monoclinic molybdenum diphosphide in C2/m, monoclinic, +1.2% axial strain in the [001] direction | r²SCAN | longest Mo–X distance (X = first-shell neighbor): 3.161 Å | average lateral strain: -0.314 %
monoclinic TiMo2S6 in Cm, monoclinic, (100) biaxial strain, ε = +2% | r2SCAN+D3(BJ) | longest Mo–X distance (X = first-shell neighbor): 2.436 Å | perpendicular strain ε⊥ along the (100) normal: -1.860 %